## P-6m2 WC(10-11) on C2/c Pd5B2(201), fit 4
r²SCAN+rVV10 results
interface separation energy: 3.78 J m-2
shortest distance across the interface: 2.16 Å
Φ(film) − Φ(substrate): -0.684 eV

## cubic ZnTe(100)/tetragonal SrS2(001) stack
r²SCAN+rVV10 results
interface separation energy: 1.59 J m-2
shortest distance across the interface: 2.31 Å
interface dipole potential step ΔV: -0.333 eV